{"formula": "Ba6V2W2O17", "sg": "R-3m, no. 166", "xc": "DFT (r2SCAN)", "E_form [eV atom⁻¹]": -3.04}
{"formula": "chalcopyrite CuGaTe2", "xc": "DFT (PBEsol)", "E_form [eV atom⁻¹]": -0.23, "measured": "formation enthalpy = -168.2 kJ/mol, or -0.4358 eV/atom"}
{"formula": "PrCdSb2", "sg": "P4/nmm", "xc": "r2SCAN+rVV10", "E_form [eV atom⁻¹]": -0.71}
{"formula": "KFeAs", "sg": "P4/nmm, no. 129", "xc": "DFT (PBE)", "E_form [eV atom⁻¹]": -0.28}
{"formula": "La3CuMn4O12", "sg": "R32, no. 155", "xc": "r2SCAN+U", "E_form [eV atom⁻¹]": -2.58}
{"formula": "RbAl(OH)4", "sg": "I-4, no. 82", "xc": "r2SCAN+rVV10", "E_form [eV atom⁻¹]": -1.78}
{"formula": "Hg3Te2I2", "sg": "I213", "xc": "DFT (r2SCAN)", "E_form [eV atom⁻¹]": -0.31}
{"formula": "NaV3O8", "sg": "P2_1/m, no. 11", "xc": "r2SCAN+U", "E_form [eV atom⁻¹]": -2.35}
{"formula": "Li7Si2", "sg": "P-3m1, no. 164", "xc": "DFT (PBE)", "E_form [eV atom⁻¹]": -0.24}
{"formula": "Ta2VW6As", "sg": "P4/nmm, no. 129", "case": "treated as non-magnetic", "xc": "DFT (r2SCAN)", "E_form [eV atom⁻¹]": -0.16}
{"formula": "SnAs2O7", "sg": "C2, no. 5", "xc": "r2SCANh", "E_form [eV atom⁻¹]": -1.44}
{"formula": "ordered Ba0.5Ca0.5CO3", "sg": "C2, no. 5", "xc": "DFT (r2SCAN)", "E_form [eV atom⁻¹]": -2.38}
{"formula": "MoMnOsGa", "sg": "I-4m2", "xc": "DFT (r2SCAN)", "E_form [eV atom⁻¹]": -0.04}
{"formula": "AgTi3S6", "sg": "P-31c", "xc": "DFT (r2SCAN)", "E_form [eV atom⁻¹]": -1.35}
{"formula": "FeNi3H", "sg": "Pm-3m, no. 221", "xc": "DFT (r2SCAN)", "E_form [eV atom⁻¹]": -0.06}
{"formula": "LiRuSe2", "sg": "Cm, no. 8", "case": "treated as non-magnetic", "xc": "DFT (r2SCAN)", "E_form [eV atom⁻¹]": -0.59}
{"formula": "AgTaO3", "sg": "F-43m, no. 216", "xc": "DFT (r2SCAN)", "E_form [eV atom⁻¹]": -2.18}
{"formula": "MgV2O4", "sg": "I4_1/amd, no. 141", "xc": "DFT (r2SCAN)", "E_form [eV atom⁻¹]": -2.76}
{"formula": "wurtzite-derived BeSiN2", "xc": "DFT (r2SCAN)", "E_form [eV atom⁻¹]": -1.40}
{"formula": "Al2TiVO6", "sg": "P1, no. 1", "xc": "r2SCAN+U", "E_form [eV atom⁻¹]": -3.07}
{"formula": "CaZn2Sb2", "sg": "P-3m1, no. 164", "xc": "hybrid DFT (HSE06)", "E_form [eV atom⁻¹]": -0.56}
{"formula": "NaMnAlAs2", "sg": "Pmm2, no. 25", "xc": "DFT (r2SCAN)", "E_form [eV atom⁻¹]": -0.56}
{"formula": "Li2BaZn2O4", "sg": "C2/m, no. 12", "xc": "DFT (r2SCAN)", "E_form [eV atom⁻¹]": -2.03}
{"formula": "K2CuFeCl6", "sg": "C2/m, no. 12", "xc": "r2SCAN+rVV10", "E_form [eV atom⁻¹]": -1.54}